DFT-PBEsol gives Cd4HgS5 (space group R3m) a computed minimum direct band gap of 0.496 eV. DFT-PBE predicts that HfS4Sn(1 1 0) surface (space group I4_1/a) (slab thickness = 8.8 Å) has a CBM depth below vacuum of 5.00 eV. rigid-ion Morse (force field) gives GeO4Sn (space group F222) an average volume per atom of 11.7 Å3/atom. DFT-PBEsol predicts that Au4Mn(1 1 0) surface (space group I4/m) (slab thickness = 9.1 Å) has a work function Φ of 4.99 eV.